DFT results

At the optB86b-vdW on r²SCAN geometries level, a tungsten-for-titanium substitution in TiTaN₂ [No. 141] (ordered alloy) (remark: not checked against measurements) shows a solution energy of W relative to bulk W and bulk Ti of 3.96 eV. At the PBE0-D3(BJ)//ωB97X-D3(BJ) level, the gas-phase dissociative ionization e⁻ + CMe → C + CH3⁺ + 2 e⁻ (remark: not checked against measurements) shows a thermodynamic threshold energy at 0 K of 13.83 eV. According to r²SCAN ΔSCF on HSE06 geometries, a Si atom (bonded to 1 O at 1.68 Å and 3 Si at 2.30 to 2.33 Å; 3.9 Å from the defect's centre; 1.1 Å into the Si from the interface) at a Si vacancy (charge -1; spin moment 1 μB; 1.0 Å into the Si from the interface) in a stack of SiO₂/Si(110) stack (remark: atoms' shifts narrowly missed their lab check; one small model of the interface; the mean of any spin-split line; the frozen core made Si's shifts 12% too large in test molecules) has a Si 2p binding energy shift with respect to the same atom without the defect of -0.51 eV. According to LAK on r²SCAN geometries, a Ga atom (neighbours O at 1.87, 1.92 and 1.94 Å; nearest metal Ga at 2.88 Å; 1.91 Å from the defect) with the most spin in its sphere at an O vacancy (charge +1; the missing O was bonded to 2 Ga; nearest metals Ga at 1.7 Å, Ga at 1.9 Å, Ga at 3.0 Å, Ga at 3.5 Å and Ga at 3.6 Å) in Ga₂O₃ with an amorphous structure (remark: not checked against measurements; a learned potential made the glass; the isotropic part lacks core polarization; this form is never the stable one in HSE06) has an isotropic average Tr(A)/3 of the ⁶⁹Ga hyperfine tensor of 3013 MHz, a principal ⁶⁹Ga hyperfine coupling constant of smallest magnitude of 2936 MHz, a principal ⁶⁹Ga hyperfine coupling constant of intermediate magnitude of 2939 MHz and a largest-magnitude principal value of the ⁶⁹Ga hyperfine tensor of 3165 MHz. At the r2SCAN level, a silicon dangling bond back-bonded to one silicon and two germanium atoms near the interface of HfO₂/SiO₂ on Si₀.₇₅Ge₀.₂₅(001) biaxially strained to match silicon (0.6 Å into the Si0.75Ge0.25 from interface 4, the lower (001) face of Si0.75Ge0.25 against SiO2, total charge 0, reaction: Si• + H2O → Si-OH + H) (remark: one path at one site in one model; the released atom ends up bonded, not free; may include a change elsewhere in the stack; not checked against measurements) shows an activation energy of the forward reaction of 1.13 eV, an activation energy of the reverse reaction of 1.24 eV and a reaction energy (negative = exothermic) of -0.11 eV. According to HSE06 (partly with r²SCAN force constants) + T-matrix and Boltzmann transport, a copper-for-gallium substitution in GaN (spin-1/2 defect with q = -1, phonon-electron scattering omitted, mean over crystal directions) (remark: the same calculation in r2SCAN missed its lab check on dopants that give free carriers; the defect's scattering is probably a little low; leaves out scattering by the defect's spin or reorientation) has a threshold defect concentration (10% decrease in lattice thermal conductivity κ_lat, 300 K) of 2.2e+18 cm^-3 and a threshold defect concentration (50% decrease in lattice thermal conductivity κ_lat, 300 K) of 3.6e+19 cm^-3. According to RPBE//rev-vdW-DF2, the reaction Sc(MeCp)3(g) + 3 Al(CH3)3(g) → Al3Sc(s) + 3 cyclo[C(CH2)CHCHCHCH](g) + 9/2 C2H4(g) + 6 H2(g) (remark: this method missed its lab check, putting depositions too far uphill) has an electronic energy change of the reaction, ΔE of 8.92 eV, a thermodynamic driving force as ΔG of reaction at 200 °C, each gas at 1 bar of 2.54 eV, a thermodynamic driving force as ΔG of reaction at 300 °C, each gas at 1 bar of 1.46 eV and a thermodynamic driving force as ΔG of reaction at 400 °C, each gas at 1 bar of 0.39 eV. According to optB88-vdW//r²SCAN+rVV10, H2 adsorbed on a full inhibitor layer of methanesulfonic acid (bound by MeSO3H + OH* → CH3SO3* + H2O; 0.7 per nm²) on methyl-functionalized amorphous SiO₂ (model of SiOCH) with 2.8 Si-CH₃/nm² and 1.4 OH/nm² (1.45 nm² of surface per supercell) (remark: r2SCAN+rVV10 missed its lab check on layers' densities and losses; one patch of a glass that a learned potential made; the slab may have a lower form) has a molecular adsorption energy, E(surface + molecule) − E(surface) − E(molecule) of -0.14 eV.